According to vdW-DF3-opt2, Bi2GaZr3TaHf2 [Amm2] (remark: doubtful: it includes the strain energy of another functional's geometry) has an excess enthalpy over a mechanical mixture of P-62m Hf3Zr3GaBi2 and P-62m Ta3Zr3GaBi2 of -4.665 meV per atom.